We ran r²SCAN+rVV10 on WNi3Zn2 [No. 123] and found that its formation energy per atom is -0.15 eV per atom.